oxygen at the Σ5 (210)[001] symmetric tilt grain boundary in fcc rhodium, optimal segregation site, A = 0.81 nm² per solute atom | r2SCAN meta-GGA | minimum O-Rh distance from the solute: 1.99 Å | Bader partial charge of the O impurity atom: -0.91 e | site volume of the O solute from Voronoi tessellation: 11.3 Å^3